First-principles data

BLYP gives Mg$_2$Y$_3$Ag in P4/mmm, no. 123 (remark: doubtful: it includes the strain energy of another functional's geometry) a formation energy of -0.19 eV/atom. DFT-r2SCAN gives NaLiTe in Pnma, no. 62 a formation energy of -1.19 eV/atom. DFT-HSE06 gives Ta$_3$V$_3$SiGe$_2$ in P$\bar{6}$2m, no. 189 a formation energy of -0.65 eV/atom. DFT-HSE06 gives Ti6GaC in R-3 (remark: doubtful: it includes the strain energy of another functional's geometry) a formation energy of -0.40 eV/atom.